Computed values

Within DFT-PBEsol, AlGaAs2O8 [I-4m2] (remark: doubtful: the cell and its end members may not have kept one structure) is found to have an energy of mixing from GaAsO4 and AlAsO4 in the I41/amd structure of 1.689 meV/atom.